## ZnIrBr₆ [R-3, No. 148]
BEEF-vdW results
remark: doubtful: it includes the strain energy of another functional's geometry
E_form: -0.5 eV atom⁻¹

## BeCd₃S₄ [P-43m, No. 215]
PET-MAD-S 1.6 (machine-learned potential) results
bulk modulus: 69 GPa